Simulation summary

Formula & Symmetry & Case & Theory & Remark & Density of states within about 0.4 eV of the Fermi level [states/eV per atom] \\
\hline
WRe₂ & No. 164 & neutral H interstitial, 24-atom cell & r2SCAN & - & 0.758 \\
NbWSe₃Te & No. 156 & P-on-Se substitution (site 3 of 3), under -1% of biaxial strain in the (0001) plane, 1 in 12 & rev-vdW-DF2 & doubtful & 0.534 \\
TaWC & No. 156 & - & PBE & - & 0.350 \\
ordered TiSi₀.₅Ge₀.₅ & No. 187 & As-on-Ge substitution, 25% As & PBE & doubtful: the average over energy may be far from the value at the Fermi level itself, and can even change the other way & 0.613 \\
W2SnMoS8 & Pmm2 & - & LDA & - & 0.220 \\
ordered Sn₀.₅Ge₀.₂₅Si₀.₂₅ & No. 156 & Bi-on-Sn substitution (next to 4 Sn), 25% Bi & rSCAN & - & 0.336 \\
LaAgSb₂ & No. 129 & neutral vacant Ag site, 32-atom cell & PBEsol & doubtful & 0.346 \\
ordered Si₀.₅Ge₀.₁₂₅Sn₀.₃₇₅ & No. 160 & neutral vacant Si site (site 3 of 4), 32-atom cell & LDA & - & 0.186 \\